{"formula": "amorphous InGaZnO4", "case": "Zn atom (bonded to 4 O; 2.95 Å from the defect) at interstitial H (charge -1; as a hydroxyl; nearest metals Ga at 2.5 Å, In at 2.7 Å, In at 2.9 Å, In at 2.9 Å and Zn at 3.0 Å)", "xc": "r2SCAN meta-GGA", "remark": "such values missed their lab check; a learned potential made the glass; it may ionize in a larger cell; metals trap two of the electrons, and in HSE06 such forms are almost never as stable as charge +1; includes a lasting rearrangement of the glass; the sign means little, as η is near 1", "C_Q(⁶⁷Zn) [MHz]": -22.7, "EFG asymmetry parameter η": 0.93}